Computed values

* I on S's site in free-standing monolayer 1T-HfS2: dielectric-dependent range-separated hybrid r2SCAN (remark: a shallow level, mostly set by the cell's size; depends on the cell's size; such values missed their lab check) (0/+) thermodynamic transition level above the valence band edge 2.36 eV, (0/+) thermodynamic transition level below the conduction band edge 0.69 eV, (+1/0) charge transition level relative to the vacuum level -5.13 eV
* clean tungsten (110) surface, reaction Mo(CO)6 → Mo(CO)5* + CO* at a full inhibitor layer of butyltrihydroxysilane (bound by Si(nBu)(OH)3 → SiC4H11O3* + ½ H2; 5.4 per nm²), 1.48 nm² of surface per supercell: optB88-vdW//r2SCAN+rVV10 (remark: not checked against measurements; a structure isn't fully relaxed; from a constrained structure, not a true saddle; the inhibitors move aside, over an unknown barrier) TS energy relative to separated reactants 8.09 eV, energy barrier with respect to the adsorbed state 8.65 eV, ΔE‡ shift of the TS level by the inhibitor (inhibited − uninhibited, best site on each) 12.59 eV
* monoclinic hafnium dioxide, Ir_{i} center, μ_tot(q = 0) = 1 μB, μ_tot(q = -1) = 0 μB, q = 0 in a metastable atomic configuration: HISS (remark: one charge is never the lowest (negative U); such values missed their lab check) vertical emission energy for radiative electron capture at charge state 0 1.21 eV, vertical optical transition energy for electron ionization at q = -1 3.53 eV
* initially bare diamond(100), with symmetric dimers (2×1), after adsorbing 7.9 F per nm², 1.01 nm² cell: rev-vdW-DF2//r2SCAN+rVV10 (remark: r2SCAN+rVV10 missed its lab check on level shifts; r2SCAN+rVV10's magnetism here may be an artefact) ΔE_vac vs. the unmodified surface (referenced to the potential deep in the slab) 0.87 eV
* free-standing ZrO2 slab (parent phase: polar orthorhombic Pca21, orientation: (111), cation layers: 5), polarization along c, per 46 Å² cell: 3 H2O on each side, 1 H⁺ removed from the positive side and added to the negative side: r2SCAN on r2SCAN+rVV10 geometries (remark: not checked against measurements) γ_surf (mean of both faces, relative to the crystal and free H2O at 0 K) -0.04 J/m^2, relative energy (references: bulk monoclinic P21/c and free H2O, 0 K) 39.4 meV per cation, parent bulk phase energy with the monoclinic (P21/c) bulk set to zero 50.0 meV per cation, H2O uptake energy per cell with respect to the clean slab (negative values favor uptake) -7.914 eV
* gaseous Al(OAc)3, name: tris(acetato)aluminium: ωB97X-D3(BJ) Hirshfeld charge on Al 0.51 e, Hirshfeld charge on each acetato ligand -0.17 e
* wurtzite Al0.67Sc0.33N with Ca on 8.33% of the cation sites and O on 8.33% of the anion sites, stress-free, one quasi-random Al28Sc16Ca4N44O4 cell, single domain: r2SCAN (remark: the same calculation in r2SCAN+rVV10 missed its lab check) 33 component of the piezoelectric strain tensor d 22.3 pm/V, 31 component of the piezoelectric strain tensor d -8.5 pm/V, 15 component of the piezoelectric strain tensor d -3.4 pm/V, clamped-film piezoelectric coefficient d33,f along c 11.58 pm/V
* reaction Ru(dmbd)(CO)2* → Ru(dmbd)(CO)* + CO* on Ru/Si-terminated CsCl-type RuSi(110), dmbd: 2,3-dimethylbutadiene: rev-vdW-DF2 (remark: this method puts whole depositions too far uphill) reaction energy with each species adsorbed separately -0.50 eV
* gas-phase dissociative electron attachment e⁻ + Fe(C4H6) → Fe⁻ + 1,3-C4H6, ligand: butadiene: CCSD(T)//ωB97X-D3(BJ) (remark: not checked against measurements) thermochemical onset at 0 K 1.00 eV
* H-terminated Si(110) (one H per surface Si atom), etch step F2(g) → F (on the site's neighbour H) + F (on the site's own Si), with the surface's Si-H parted, which frees HF (the first reaction of F2 near the Si-Si back bond of (*Si)(*SiH)2SiH), simulation box with 1.25 nm² in-plane area: HSE06-D3(BJ)//r2SCAN+rVV10 (remark: not checked against measurements) E(product) − E(separated reactants) -6.75 eV
* Sn4As3 (R-3m, No. 166), r²SCAN geometry: r2SCAN+SOC + Boltzmann transport with a constant relaxation time (remark: the same calculation in r2SCAN missed its lab check on Hall coefficients for a constant mean free path; without dispersion, so weakly bound layers or chains may lie too far apart; the mean Hall coefficient's sign depends on the scattering that is assumed) ordinary R_H at 295 K (H ∥ a, low-field limit, negative if electron-like) -1.95 ×10⁻¹⁰ m³/C, ordinary part of the weak-field Hall coefficient at 295 K for H//c (R_H < 0 if electron-like) -3.32 ×10⁻¹⁰ m³/C, ordinary Hall effect (OHE) coefficient averaged over orientations at 295 K (weak field, negative for electrons) -2.40 ×10⁻¹⁰ m³/C
* amorphous indium zinc oxide with an atomic In:Zn ratio of 5:1, O atom (bonded to 4 In; 2.70 Å from the defect) at an O vacancy holding one H (charge -1; as H on metal; the missing O was bonded to 3 In; nearest metals In at 1.9 Å, In at 2.0 Å, In at 2.4 Å, In at 2.7 Å and Zn at 4.0 Å): r2SCAN (remark: not checked against measurements; a learned potential made the glass; the structure isn't a minimum in HSE06; it may ionize in a larger cell; metals trap two of the electrons, and in HSE06 such forms are almost never as stable as charge +1; without the cell's charged background, about 0.2 eV higher per unit of positive charge; with the core hole its sign may differ) initial-state O 1s binding energy relative to the average for oxygen in the defect-free film -0.16 eV, defect-induced initial-state shift in the O 1s binding energy of the same atom -0.20 eV
* Al0.75Sc0.25N (wurtzite), Si content 6.25% of cation sites, compensating cation vacancies 2.08% of cation sites, (0001) film, equibiaxial strain -1%, one SQS realization, cell contents Al32Sc12Si3N48: LDA (remark: not checked against measurements) basal-plane static dielectric constant at fixed strain 9.53, κ_33 (static, fixed strain) 12.41
* aluminium nitride (AlN), N_{i} center, charge +2, spin 1/2, about C1 symmetry, nucleus: Al with 4 N at 1.83 to 1.95 Å, 2.75 Å from the atom with the most spin: DD-PBE0 on HSE06 geometries (remark: the isotropic part lacks core polarization) isotropic hyperfine parameter a for ²⁷Al 48.9 MHz, axial part b of the aluminum-27 hyperfine interaction (A∥ = A_iso + 2b) 8.50 MHz
* 2×1 reconstruction of the clean Si(001) surface, reaction SiH3CH3(g) → SiH2CH3* + H* (dissociative adsorption; SiH2CH3 goes to the Sb atom and H to the Si atom) at the two atoms of one dimer (bare Si and bare Sb), slab model with a 2.36 nm² lateral cell: r2SCAN+rVV10 (remark: this method missed its lab check on barriers) activation energy with respect to the adsorbed reactant 0.69 eV, transition state energy with respect to the isolated reactants 0.28 eV, reverse activation barrier E_a(rev) 1.18 eV, ΔE‡_overall, largest rise from any state to a subsequent one 0.69 eV
* the reaction Ru(Me-amd)(CO)2* → Ru(CO)2* + Me-amd* on Ru(10-15), Me-amd: N,N'-dimethylacetamidinate: harmonic transition-state theory on RPBE//rev-vdW-DF2 lg(k_fwd/s⁻¹) at 200 °C 13.0, lg(k_fwd/s⁻¹) at 300 °C 13.1, lg(k_fwd/s⁻¹) at 400 °C 13.1, log₁₀(k_−1/s⁻¹), reverse step, per site with θ = 1 for each reacting adsorbate, T = 300 °C 6.9
* CrB-type scandium monosilicide, relaxed using the r2SCAN functional, c the shortest axis and b the longest: PBEsol ρλ along the a axis at constant λ 39.1 ×10⁻¹⁶ Ω m², ρλ along the b axis at constant λ 29.1 ×10⁻¹⁶ Ω m², (ρ₀λ)_c, constant mean free path 6.96 ×10⁻¹⁶ Ω m², ρλ (constant λ, from direction-averaged σ) 14.7 ×10⁻¹⁶ Ω m²
* Si(110) with H termination away from the reaction site, reaction SiH4(g) → SiH3* + H* (dissociative adsorption; SiH3 goes to the Ge atom and H to the Si atom) at two bonded surface atoms (bare Si and bare Ge), slab model with a 1.25 nm² lateral cell: transition-state theory on HSE06-D3(BJ)//r2SCAN+rVV10 (remark: r2SCAN+rVV10 missed its lab check on barriers) log rate (base 10, s⁻¹ per free site) with the gas at 1 Torr as the initial state, at 400 °C 1.9, log rate (base 10, s⁻¹ per free site) with the gas at 1 Torr as the initial state, at 600 °C 2.1, log rate (base 10, s⁻¹ per free site) with the gas at 1 Torr as the initial state, at 800 °C 2.3, log rate (base 10, s⁻¹ per free site) with the gas at 1 Torr as the initial state, at 1000 °C 2.4, log k (base 10, s⁻¹) referenced to the adsorbed state, T = 400 °C 8.5, log k (base 10, s⁻¹) referenced to the adsorbed state, T = 600 °C 9.3
* Ni-doped orthorhombic Pbcn HfO2 with 6.25% of cation sites doped and charge-compensating O vacancies on 3.12% of O sites, cell and ions relaxed to zero stress, single Hf30Ni2O62 SQS cell: HSE06 on r2SCAN+rVV10 geometries (remark: not checked against measurements) theoretical bandgap (counting any defect levels) 4.36 eV
* Y–O bond cleavage in YF2(H2O)-OY(OH)2(H2O) (a cluster model of Y2O3) by F⁻ in aqueous solution, 3 extra explicit H2O, [etchant] = 1 M, incoming ligand coordinates to the metal first: ωB97M-V/SMD//B3LYP-D4 (remark: this method missed its lab check; the change with temperature is unreliable; the metal has fewer neighbors than in many solids, so may react far more easily than its film; the metal may hold too few waters; ωB97M-V's barriers on metals are below measured ones; forms with a further bridge, which can be much lower, were left out) activation free energy at 80 °C (largest rise from the reactants or any earlier minimum) 46.7 kJ/mol, log10(k_Eyring/s⁻¹) per bond at 80 °C with 1 mol/L etchant 6.0
* anatase TiO2 with 1 Zr for Ti in 16 formula units, stress-free, space group P-4m2: HSE06 on r2SCAN+rVV10 geometries (remark: not checked against measurements) theoretical bandgap 3.70 eV
* amorphous InGaZnO4 with a low mass density of 5.53 g cm⁻³, O atom (of a hydroxyl; neighbours Zn at 2.09 Å (which has 4 O), In at 2.11 Å (5 O), In at 2.27 Å (5 O); H at 0.970 Å; 0.97 Å from the defect) at an O vacancy holding two H (charge +2; as one H on metal and a hydroxyl; the missing O was bonded to 1 In, 1 Ga and 1 Zn; nearest metals Zn at 1.9 Å, In at 2.1 Å, Ga at 2.7 Å, Zn at 3.4 Å and Zn at 3.4 Å): LAK on r2SCAN geometries (remark: such values missed their lab check; a learned potential made the glass) nuclear quadrupole coupling constant C_Q of ¹⁷O -7.04 MHz, EFG tensor asymmetry 0.46
* clean Si0.75Ge0.25(001)-2×1, band of the symmetric stretch of H bonded to two Si (one mode per cell) at the reacting site after the step Si2H6(g) → Si2H5* + H* (at the two atoms of one dimer (bare Si and bare Si)), 2.4 nm² cell: rev-vdW-DF2 (remark: not checked against measurements; the product may have lower forms) out-of-plane IR intensity per cell 14 km/mol
* HfF4 bulk (C2/c), etch reaction HfF4(s) + 2 HI(g) → HfF2I2(g) + 2 HF(g): r2SCAN+rVV10 energy change of the overall reaction per etched atom 3.37 eV
* β-Si3N4(0001) terminated with 6.0 NH2 and 6.0 NH groups per nm², reaction N-SiH3* + NH3 + NH3 → N-SiH2(NH2)* + H2 + NH3 (co-reactant's ligand exchange; following N-H* + SiH3(NiPr2) → N-SiH3* + HNiPr2; the grafted Si is bonded to one NH of the surface), slab model with a 1.50 nm² lateral cell: r2SCAN+rVV10 new Si-N bond length in the product 1.73 angstrom
* Ag substituting for Al at the Σ3 (112)[1-10] symmetric tilt grain boundary in RuAl with the CsCl structure, solute at the Al site with the most free volume, 1 atom per 0.87 nm²: r2SCAN (remark: not checked against measurements; the host has moments that may be an artifact; the solute has traded sites with a host atom; the solute relaxes over 1 Å off that site) impurity segregation energy with respect to a substitutional lattice site in bulk RuAl (negative if bound) -1.95 eV
* Mo(F) Σ3 (112)/[1-10] symmetric tilt grain boundary, bcc Mo host with F at the boundary, replacing Mo at the most compressed boundary site, coverage of one solute atom per 0.73 nm²: r2SCAN (remark: this method missed its lab check; the solute relaxes over 1 Å off that site) energy change on moving the solute from a substitutional site in bulk Mo to the segregation site -0.15 eV
* amorphous InGaZnO_x (In/Ga/Zn molar ratio 3/2/1), In atom (neighbours O at 2.05, 2.06, 2.07 and 2.08 Å; nearest metal Zn at 3.11 Å; 4.8 Å from the defect) at an O vacancy (charge +1; the missing O was bonded to 1 In and 2 Ga; nearest metals Ga at 1.8 Å, Ga at 2.1 Å, In at 2.6 Å, Ga at 3.3 Å and Zn at 3.6 Å): LAK on r2SCAN geometries (remark: a learned potential made the glass; it may ionize in a larger cell; this form is never the stable one in HSE06) spin-up minus spin-down s-electron count in the atomic PAW sphere 0.004 electrons, on-site p spin magnetisation within the PAW radius 0.001 electrons, d-projected spin population within the atomic PAW sphere 0.000 electrons
* CoSn-type InNi: LAK (remark: not checked against measurements) S_F, summed over both spins 22.3 Å⁻², mean Fermi velocity v_F 7.44 ×10⁵ m/s, density of states at the Fermi level 0.395 states/(eV atom)
* w-AlN with 16.7% Sc on the cation sublattice, ordered as complete columns parallel to c, unstrained Al40Sc8N48 supercell: r2SCAN+rVV10 v_L along c at constant D 10.09 km s⁻¹
* dissociative ionization of gas-phase AsOF by electron impact to give AsF⁺ + O + 2e⁻: CCSD(T)//ωB97X-D3(BJ) (remark: not checked against measurements) thermochemical onset at 0 K 14.90 eV
* amorphous indium zinc oxide with an atomic In:Zn ratio of 1:1, O atom (bonded to 1 In and 4 Zn; 3.81 Å from the defect) at an O vacancy holding two H (charge +2; as one H on metal and a hydroxyl; the missing O was bonded to 3 In and 1 Zn; nearest metals Zn at 1.9 Å, In at 2.2 Å, In at 2.2 Å, In at 2.7 Å and Zn at 3.3 Å): HSE06 on r2SCAN geometries (remark: such values missed their lab check; a learned potential made the glass; the structure isn't a minimum in HSE06) nuclear quadrupole coupling constant C_Q of ¹⁷O 2.02 MHz